Calculated properties

Formula; Symmetry; System; measured; Theory; Result
SnGe3; #187; -; -; GGA-PBEsol; "length of lattice vector a 4.165 Å; unit-cell parameter c 13.69 Å; density 5.438 g/cc; ⟨d_NN⟩ 2.498 Å"
SnSSe; #11; -; -; PBE+D3(BJ); "length of lattice vector a 5.921 Å; cell parameter along the b axis 3.757 Å; unit-cell parameter c 6.492 Å; density 5.283 g/cc; ⟨d_NN⟩ 2.632 Å; lattice angle β of the conventional cell 90.56 deg"
AlBN2; #156; -; -; PBE+D3(BJ); "length of lattice vector a 2.696 Å; unit-cell parameter c 21.07 Å; density 2.472 g/cc; ⟨d_NN⟩ 1.686 Å; d_min(B–first shell) 1.556 Å; longest B–X distance (X = first-shell neighbor) 1.585 Å"
ZrTi2PdSi4; #6; -; -; GGA-PBEsol; "length of lattice vector a 4.950 Å; cell parameter along the b axis 3.670 Å; unit-cell parameter c 6.801 Å; density 5.454 g/cc; ⟨d_NN⟩ 2.473 Å; lattice angle β of the conventional cell 90.69 deg"
CoNiSi4; P4/mmm; -; -; GGA-PBEsol; "length of lattice vector a 3.784 Å; unit-cell parameter c 5.333 Å; density 5.000 g/cc; ⟨d_NN⟩ 2.307 Å"
K2LiMnF6; #139; -; -; PBE+U; "length of lattice vector a 5.788 Å; unit-cell parameter c 8.094 Å"
Ba2Mn3F10; #12; -; -; PBE+U; "length of lattice vector a 19.29 Å; cell parameter along the b axis 6.324 Å; unit-cell parameter c 8.036 Å; lattice angle β of the conventional cell 110.8 deg"
Fe3Ni3Se8; #12; -; -; DFT-LDA; "length of lattice vector a 11.53 Å; cell parameter along the b axis 3.517 Å; unit-cell parameter c 11.88 Å; density 7.620 g/cc; ⟨d_NN⟩ 2.330 Å; lattice angle β of the conventional cell 118.1 deg"
cubic perovskite BZO; -; uniaxial strain ∥ [111]: -1%; unstrained BaZrO3 (cubic, Pm-3m): a = 4.185 Å, density 6.26 g/cm³ (theoretical (X-ray) density); GGA-PBEsol; "length of lattice vector a 4.176 Å; density 6.304 g/cc; ⟨d_NN⟩ 2.259 Å; d_min(Ba–first shell) 2.941 Å; longest Ba–X distance (X = first-shell neighbor) 2.966 Å; mean lateral strain ε_lat 0.276 %"
In2Al2PAs3; #160; -; -; DFT-LDA; "length of lattice vector a 4.093 Å; unit-cell parameter c 40.12 Å; density 4.615 g/cc; ⟨d_NN⟩ 2.474 Å"
Ru3Ir; #44; biaxially strained by +1.6% in the (100) plane; -; GGA-PBEsol; "length of lattice vector a 2.674 Å; cell parameter along the b axis 8.676 Å; unit-cell parameter c 4.753 Å; density 14.92 g/cc; ⟨d_NN⟩ 2.668 Å; d_min(Ru–first shell) 2.666 Å"
Si3Ge2Sn; #44; biaxially strained by -1% in the (001) plane; -; GGA-PBE; "length of lattice vector a 4.020 Å; cell parameter along the b axis 4.026 Å; unit-cell parameter c 17.43 Å; density 4.100 g/cc; ⟨d_NN⟩ 2.449 Å; d_min(Sn–first shell) 2.573 Å"
W3MoO12; I4mm; +0.8% uniaxial strain along [001]; -; r²SCAN; "length of lattice vector a 7.501 Å; unit-cell parameter c 8.027 Å; density 6.172 g/cc; ⟨d_NN⟩ 1.818 Å; d_min(Mo–first shell) 1.719 Å; longest Mo–X distance (X = first-shell neighbor) 1.894 Å"
Pb4TeSe3; Pm-3m; -2.4% uniaxial strain along [111]; -; GGA-PBEsol; "length of lattice vector a 6.172 Å; density 8.436 g/cc; ⟨d_NN⟩ 3.086 Å; d_min(Pb–first shell) 3.086 Å; longest Pb–X distance (X = first-shell neighbor) 3.086 Å; mean lateral strain ε_lat 0.935 %"
Pb2SnI6; #156; biaxially strained by +3% in the (0001) plane; -; rev-vdW-DF2; "length of lattice vector a 4.674 Å; unit-cell parameter c 20.51 Å; density 5.541 g/cc; ⟨d_NN⟩ 3.254 Å; d_min(Sn–first shell) 3.232 Å; longest Sn–X distance (X = first-shell neighbor) 3.232 Å"
Ge7Si5; #146; -; -; r²SCAN; "length of lattice vector a 6.790 Å; unit-cell parameter c 19.43 Å; density 4.166 g/cc; ⟨d_NN⟩ 2.388 Å"
BaSrW2O8; #82; biaxially strained by +0.75% in the (001) plane; -; GGA-PBEsol; "length of lattice vector a 5.563 Å; unit-cell parameter c 12.11 Å; density 6.387 g/cc; ⟨d_NN⟩ 1.936 Å; d_min(O–first shell) 1.794 Å; longest O–X distance (X = first-shell neighbor) 1.797 Å"
In6PAs4Sb; #6; -; -; r²SCAN; "length of lattice vector a 7.535 Å; cell parameter along the b axis 4.348 Å; unit-cell parameter c 10.66 Å; density 5.427 g/cc; ⟨d_NN⟩ 2.631 Å; lattice angle β of the conventional cell 90.05 deg"
Hf3Zr2C4N; #8; biaxially strained by -2% in the (100) plane; -; GGA-PBEsol; "length of lattice vector a 10.86 Å; cell parameter along the b axis 3.196 Å; unit-cell parameter c 7.827 Å; density 10.89 g/cc; ⟨d_NN⟩ 2.261 Å; d_min(Zr–first shell) 2.268 Å"
Co4NiAl5; P4/m; -1.2% biaxial strain in the (001) plane; -; GGA-PBE; "length of lattice vector a 6.341 Å; unit-cell parameter c 2.911 Å; density 6.090 g/cc; ⟨d_NN⟩ 2.473 Å; d_min(Al–first shell) 2.468 Å; longest Al–X distance (X = first-shell neighbor) 2.911 Å"
ZnSnO2; #99; -; -; rev-vdW-DF2; "length of lattice vector a 3.882 Å; unit-cell parameter c 4.580 Å; density 5.198 g/cc; ⟨d_NN⟩ 2.072 Å"
Ni6GaSi; #123; uniaxial strain ∥ [110]: +2%; -; DFT-LDA; "length of lattice vector a 3.499 Å; unit-cell parameter c 6.828 Å; density 8.938 g/cc; ⟨d_NN⟩ 2.419 Å; d_min(Ga–first shell) 2.451 Å; longest Ga–X distance (X = first-shell neighbor) 2.498 Å"
sodium tantalum oxide; #127; at 8 gigapascals; "NaTaO3 (perovskite type, Pnma) at ambient pressure: density 7.119 g/cm³ (X-ray cell volume); NaTaO3 (tetragonal perovskite, P4/mbm) at ambient pressure: a = 5.508, c = 3.882 Å (powder, sol-gel, 50 nm crystallites, X-ray diffraction)"; DFT-LDA; "length of lattice vector a 5.311 Å; unit-cell parameter c 3.893 Å; density 7.619 g/cc; ⟨d_NN⟩ 2.033 Å"
Sn2GeSiO8; #6; biaxially strained by -0.75% in the (001) plane; -; GGA-PBEsol; "length of lattice vector a 4.469 Å; cell parameter along the b axis 2.993 Å; unit-cell parameter c 9.249 Å; density 6.257 g/cc; ⟨d_NN⟩ 1.899 Å; d_min(O–first shell) 1.761 Å"
PdNi3Ge4; #6; biaxially strained by -2.4% in the (010) plane; -; GGA-PBEsol; "length of lattice vector a 5.327 Å; cell parameter along the b axis 3.565 Å; unit-cell parameter c 5.726 Å; density 8.751 g/cc; ⟨d_NN⟩ 2.353 Å; d_min(Ni–first shell) 2.289 Å"
NbWAs2P2; Cm; -; -; r²SCAN; "length of lattice vector a 8.924 Å; cell parameter along the b axis 3.324 Å; unit-cell parameter c 7.621 Å; density 8.137 g/cc; ⟨d_NN⟩ 2.528 Å; lattice angle β of the conventional cell 118.1 deg"
CrTaTe4; #10; uniaxial strain ∥ [010]: +2%; -; rev-vdW-DF2; "length of lattice vector a 6.418 Å; cell parameter along the b axis 3.805 Å; unit-cell parameter c 6.559 Å; density 7.706 g/cc; ⟨d_NN⟩ 2.730 Å; d_min(Ta–first shell) 2.769 Å"
AuInSTe; R3m; -; -; GGA-PBE; "length of lattice vector a 4.345 Å; density 6.623 g/cc; ⟨d_NN⟩ 2.573 Å"
CdSc2O4; #82; at 4 gigapascals; -; GGA-PBEsol; "length of lattice vector a 4.847 Å; unit-cell parameter c 9.462 Å; density 3.978 g/cc; ⟨d_NN⟩ 1.991 Å; avg. NN distance at the Sc site (4 neighbors) 1.962 Å"
hafnium titanate; #115; -; HfTiO4 (Pbcn): density 7.21 g/cm³; GGA-PBEsol; "length of lattice vector a 3.469 Å; unit-cell parameter c 5.125 Å; density 7.817 g/cc; ⟨d_NN⟩ 1.977 Å"
MnMoAs2Cl2; Cm; +1.6% biaxial strain in the (001) plane; -; rev-vdW-DF2; "length of lattice vector a 11.84 Å; cell parameter along the b axis 3.347 Å; unit-cell parameter c 5.918 Å; density 5.264 g/cc; ⟨d_NN⟩ 2.455 Å; d_min(As–first shell) 2.396 Å"
Mn2Rh3Ga2As; #55; -; -; GGA-PBE; "length of lattice vector a 5.432 Å; cell parameter along the b axis 10.19 Å; unit-cell parameter c 4.088 Å"